We ran TM on Hf$_3$Zr$_2$C$_2$N$_3$ (space group C2/m, No. 12) and found that its near-Fermi-level density of states (DOS, window half-width ≈ 0.4 eV) is 0.225 states/eV per atom. We ran HSE06 on molybdenum incorporated on the zirconium sublattice (site 1 of 4) in ordered Zr$_{0.625}$Ti$_{0.375}$N (space group Cmm2, No. 35) (substitution level 1/10) and found that its near-Fermi-level density of states (DOS, window half-width ≈ 0.4 eV) is 0.285 states/eV per atom. We ran PBEsol on AgSnZnMnSe4 (space group C2) and found that its near-Fermi-level density of states (DOS, window half-width ≈ 0.4 eV) is 0.210 states/eV per atom, its degree of spin polarisation around E$_F$ is -14.96 % and its largest on-site spin moment is 3.946 μB. We ran r2SCAN+SOC on a neutral zinc vacancy (site 3 of 4) in Mg$_3$IrZn$_8$ (space group P3m1, No. 156) (calculated in a cell of 36 atoms) and found that its near-Fermi-level density of states (DOS, window half-width ≈ 0.4 eV) is 0.241 states/eV per atom. We ran HSE12s on a neutral copper interstitial in CaMg$_2$Cu$_2$ (space group I4/mmm, No. 139) (calculated in a cell of 25 atoms) and found that its near-Fermi-level density of states (DOS, window half-width ≈ 0.4 eV) is 0.391 states/eV per atom. When Mg substituting for Ta in 2H-TaS2 (space group P63/mmc) (1 in 8) is calculated with r²SCAN (remark: doubtful: the cells may differ in a second way, such as a distortion that only some of them made, so their differences needn't come from the stated change), the near-Fermi-level density of states (DOS, window half-width ≈ 0.4 eV) is 0.504 states/eV per atom. When TaNb15 (space group Cmmm) is calculated with PBEsol, the near-Fermi-level density of states (DOS, window half-width ≈ 0.4 eV) is 1.395 states/eV per atom. When Sr2Pd4As3 (space group I-4m2) is calculated with PBEsol, the near-Fermi-level density of states (DOS, window half-width ≈ 0.4 eV) is 0.425 states/eV per atom. We ran LDA on mercury incorporated on the aluminum sublattice in Nb$_4$AlC$_2$P (space group P$\bar{6}$m2, No. 187) (substitution level 1/4) and found that its near-Fermi-level density of states (DOS, window half-width ≈ 0.4 eV) is 0.397 states/eV per atom. We ran r²SCAN on Ru$_2$Cu$_3$Pt$_5$Al$_4$ (space group Amm2, No. 38) and found that its near-Fermi-level density of states (DOS, window half-width ≈ 0.4 eV) is 0.623 states/eV per atom and its excess enthalpy over a mechanical mixture of I4mm RuCu$_4$Al$_2$ and I4mm RuPt$_4$Al$_2$ is -135.0 meV atom⁻¹. We ran HSE03 on molybdenum incorporated on the tungsten sublattice in WCo$_2$Al (space group P4/mmm, No. 123) (substitution level 1/8) and found that its near-Fermi-level density of states (DOS, window half-width ≈ 0.4 eV) is 0.259 states/eV per atom. When a neutral Sn-on-Mg antisite (5-fold site) in SrMg2Sn2 (space group P4/nmm) (30-atom cell) is calculated with r²SCAN, the near-Fermi-level density of states (DOS, window half-width ≈ 0.4 eV) is 0.214 states/eV per atom. When a neutral Ta vacancy in TaV2Fe3 (space group P4/mmm) (24-atom cell) is calculated with r²SCAN (remark: doubtful), the near-Fermi-level density of states (DOS, window half-width ≈ 0.4 eV) is 0.881 states/eV per atom, the degree of spin polarisation around E$_F$ is 12.82 %, the M$_{tot}$ per cell is 10.77 μB and the largest on-site spin moment is 2.092 μB. We ran PBEsol on LaFeSi2 (space group Cmcm) and found that its near-Fermi-level density of states (DOS, window half-width ≈ 0.4 eV) is 0.625 states/eV per atom. We ran r²SCAN on Pd$_4$Pt$_2$Ge$_3$ (space group Amm2, No. 38) and found that its near-Fermi-level density of states (DOS, window half-width ≈ 0.4 eV) is 0.225 states/eV per atom, its arithmetic mean of the Voigt and Reuss shear moduli is 47.32 GPa, its aggregate Young's modulus Y (VRH) is 130.5 GPa, its Hill-averaged Poisson ratio is 0.379, its polycrystalline longitudinal sound velocity is 4.412 km/s and its polycrystalline transverse sound velocity is 1.945 km/s. When CsPrS$_2$ (space group P6$_3$/mmc, No. 194) is calculated with r²SCAN, the near-Fermi-level density of states (DOS, window half-width ≈ 0.4 eV) is 0.669 states/eV per atom, the degree of spin polarisation around E$_F$ is 100 % and the largest on-site spin moment is 1.917 μB.